Calculated properties

monoclinic MnFe₄Co₃ (space group Pm) (uniaxial strain ε = -0.5% along [001]) was studied in PBE, where its density of states N(E) averaged over approximately EF ± 0.2 eV equals 0.867 states/eV per atom, its spin polarization ratio near the Fermi energy equals 3.34 % and its largest on-site spin moment equals 2.585 Bohr magnetons.